With r²SCAN+rVV10, we obtain for NbMoMn3P5 (P3m1, No. 156) a magnetic moment per atom of 0.21 μB per atom.
With r2SCAN, we obtain for Cs2LaF5 (Pnma, No. 62) a bulk modulus of 33 GPa.